Zn_3 cluster on α-cristobalite SiO2(101) (2.4 OSiMe3/nm², 2.4 OH/nm²), lowest-energy structure found, unreacted with the surface
functional: DFT-PBEsol
remark: the same calculation in r2SCAN+rVV10 missed its lab check; an atom lies within the surface; may include a change of the surface itself; includes the cost of raising sunken adatoms to the surface
dissociation energy for loss of one atom as an isolated adatom: 0.40 eV

a 4-atom Re cluster on Al(111), lowest form found, including any reaction with the surface
functional: DFT-PBEsol
remark: the same calculation in r2SCAN+rVV10 missed its lab check; includes a reaction with the surface; rests on an intact structure that is metastable against reacting with the surface
dissociation energy for loss of one atom as an isolated adatom: 6.98 eV

adsorbed 4-atom Co cluster on hydroxylated monoclinic-phase HfO2(-111) carrying 2.3 terminal and 2.3 bridging OH per nm², lowest-energy structure found, unreacted with the surface
functional: r²SCAN+rVV10
remark: this method missed its lab check; rests on an intact structure that is metastable against reacting with the surface
dissociation energy for loss of one atom as an isolated adatom: 1.19 eV

Ni_4/θ-TaN(0001) with 1 ML NH occupying the next N sites, lowest-energy structure found, unreacted with the surface
functional: DFT-PBEsol
remark: the same calculation in r2SCAN+rVV10 missed its lab check; rests on an intact structure that is metastable against reacting with the surface; the flat form may be barely stable, or a saddle; an idealized termination
dissociation energy for loss of one atom as an isolated adatom: -0.53 eV

Ni_6 on clean rutile TiO2(110), lowest-energy structure found, unreacted with the surface
functional: DFT-PBEsol
remark: the same calculation in r2SCAN+rVV10 missed its lab check; the program warned about an electronic state; depends on the slab's thickness
dissociation energy for loss of one atom as an isolated adatom: 0.97 eV

Sn_4 on Si(111) terminated with 1 ML CH3, counted as one CH3 per top Si atom, lowest-energy structure found, unreacted with the surface
functional: r²SCAN+rVV10
remark: this method missed its lab check; may include a change of the surface itself
dissociation energy for loss of one atom as an isolated adatom: 3.23 eV

3-atom Sb nanocluster on Ru(0001) with O occupying 25% of the hcp hollows in a (2×2) superstructure, lowest-energy structure found, unreacted with the surface
functional: r²SCAN+rVV10
remark: this method missed its lab check; rests on an intact structure that is metastable against reacting with the surface; the slab's magnetism may be an artefact
dissociation energy for loss of one atom as an isolated adatom: 0.12 eV

cluster of 5 Mg atoms on a MoSe2 monolayer, lowest-energy structure found, unreacted with the surface
functional: rev-vdW-DF2
remark: the same calculation in r2SCAN+rVV10 missed its lab check; a larger cell may hold a lower, longer shape
dissociation energy for loss of one atom as an isolated adatom: 0.50 eV